reaction Rh(EtCp)(chd)* → Rh(chd)* + (EtCp)* on Rh(211) precovered with 11.2 H per nm², 1.78 nm² cell, chd: 1,3-cyclohexadiene / rev-vdW-DF2 (remark: the saddle has no imaginary mode on a rigid slab; an earlier saddle may be higher) / Rh–C distance in the transition state, breaking bond 2.84 Å / net charge on the adsorbate at the saddle point (Bader partitioning) 0.01 e / ZPE(TS) − ZPE(reactant state) -0.07 eV